DFT results

r2SCAN meta-GGA predicts that S on N's site next to a vacancy of Ga in wurtzite GaN in P63mc (remark: S_N–v_Ga can rearrange into a lower defect) has a binding energy for S_N[+1] + V_Ga[0] → (S_N-V_Ga)[+1] (energy released on pairing) of 1.84 eV, a binding energy for S_N[+1] + V_Ga[-1] → (S_N-V_Ga)[0] (energy released on pairing) of 2.19 eV, a binding energy for S_N[+1] + V_Ga[-2] → (S_N-V_Ga)[-1] (energy released on pairing) of 2.56 eV and a binding energy for S_N[+1] + V_Ga[-3] → (S_N-V_Ga)[-2] (energy released on pairing) of 2.91 eV.

r²SCAN with HSE06 band edges gives F on O's site in Na2HgO2 in I4/mmm a (+1/0) donor level above the valence band of 1.50 eV, a (+1/0) donor level below the conduction band of 1.46 eV, a (0/-1) acceptor level above the valence band of 2.34 eV and a (0/-1) acceptor level below the conduction band of 0.61 eV.